Calculated properties

Ba3 O9 Ru2 Sn1 (Cmmm) by PBE -> mass density 7.101 g/cm³, ⟨d_NN⟩ 2.196 Å, lattice parameter along the a axis 5.783 Å, unit-cell parameter b 17.35 Å, cell parameter along the c axis 4.088 Å, ⟨d⟩ from the Ru site to its 6 NNs 2.030 Å
Cl5 F3 Mg4 (P-43m) by r²SCAN -> mass density 2.714 g/cm³, ⟨d_NN⟩ 2.524 Å, lattice parameter along the a axis 5.875 Å, ⟨d⟩ from the Mg site to its 8 NNs 2.545 Å
B4 Co1 Fe7 (Cmm2) by PBEsol -> mass density 7.956 g/cm³, ⟨d_NN⟩ 2.111 Å, lattice parameter along the a axis 4.151 Å, unit-cell parameter b 7.021 Å, cell parameter along the c axis 7.062 Å, ⟨d⟩ from the Co site to its 15 NNs 2.449 Å
ordered BeTe0.25S1.75 (F-43m) by PBE -> mass density 2.663 g/cm³, ⟨d_NN⟩ 2.135 Å, lattice parameter along the a axis 9.892 Å, mean first-shell distance ⟨R⟩ for the S site 2.095 Å
B2 NiAl (Pm-3m) by PBEsol -> mass density 6.042 g/cm³, ⟨d_NN⟩ 2.482 Å, lattice parameter along the a axis 2.866 Å, ⟨d⟩ from the Ni site to its 8 NNs 2.482 Å; vs lab value: density = 5.86 g/cm³, a = 2.88 Å (CsCl type, 298 K)
ordered CdS0.5Te0.5 (P4/mmm) by r²SCAN -> mass density 6.516 g/cm³, ⟨d_NN⟩ 2.895 Å, lattice parameter along the a axis 4.114 Å, cell parameter along the c axis 5.789 Å, ⟨d⟩ from the Cd site to its 6 NNs 2.904 Å
Cr1 Mn1 Te2 (P-3m1) by PBEsol -> mass density 7.214 g/cm³, ⟨d_NN⟩ 2.756 Å, lattice parameter along the a axis 4.079 Å, cell parameter along the c axis 5.786 Å, ⟨d⟩ from the Mn site to its 8 NNs 2.808 Å
cubic CdTe by PBE -> mass density 5.497 g/cm³, ⟨d_NN⟩ 2.866 Å, lattice parameter along the a axis 6.619 Å, ⟨d⟩ from the Te site to its 4 NNs 2.866 Å; vs lab value: density = 5.854 g/cm³ (zincblende), a = 6.482 Å (zincblende, 298 K)
In2NSb (R3m) by PBEsol -> mass density 6.929 g/cm³, ⟨d_NN⟩ 2.475 Å, lattice parameter along the a axis 3.421 Å, cell parameter along the c axis 51.85 Å, ⟨d⟩ from the N site to its 4 NNs 2.141 Å
Bi1 Ca1 La1 (I4/mmm) by PBEsol -> mass density 6.720 g/cm³, ⟨d_NN⟩ 3.248 Å, lattice parameter along the a axis 4.641 Å, cell parameter along the c axis 17.81 Å, ⟨d⟩ from the La site to its 8 NNs 3.350 Å
B4 Co1 Pt3 (Pm) by PBEsol -> mass density 13.61 g/cm³, ⟨d_NN⟩ 1.998 Å, lattice parameter along the a axis 3.652 Å, unit-cell parameter b 3.146 Å, cell parameter along the c axis 7.315 Å, cell angle beta (conventional cell) 93.26 °
thortveitite-type Mg2P2O7 by r²SCAN -> mass density 3.178 g/cm³, ⟨d_NN⟩ 1.619 Å, lattice parameter along the a axis 6.437 Å, unit-cell parameter b 8.264 Å, cell parameter along the c axis 4.499 Å, cell angle beta (conventional cell) 103.6 °; vs lab value: Mg2P2O7 (monoclinic, P21/c): density = 3.058 g/cm³
C1 Pt1 Si1 (F-43m) by PBEsol -> mass density 9.807 g/cm³, ⟨d_NN⟩ 2.347 Å, lattice parameter along the a axis 5.421 Å, ⟨d⟩ from the Pt site to its 8 NNs 2.347 Å
Mn1 O1 S1 Sr1 (Pmmm) by PBE -> mass density 4.056 g/cm³, ⟨d_NN⟩ 2.315 Å, lattice parameter along the a axis 4.015 Å, unit-cell parameter b 4.081 Å, cell parameter along the c axis 4.763 Å, ⟨d⟩ from the Mn site to its 2 NNs 2.007 Å
CdS (P63/mmc) by PBE -> mass density 5.664 g/cm³, ⟨d_NN⟩ 2.767 Å, lattice parameter along the a axis 3.883 Å, cell parameter along the c axis 6.487 Å, shortest interatomic distance involving Cd 2.767 Å; vs lab value: CdS (P63mc): density = 4.84 g/cm³ (300 K)
IrCo3 (R-3m) by PBEsol -> mass density 13.17 g/cm³, ⟨d_NN⟩ 2.470 Å, lattice parameter along the a axis 2.576 Å, cell parameter along the c axis 24.29 Å, ⟨d⟩ from the Ir site to its 12 NNs 2.584 Å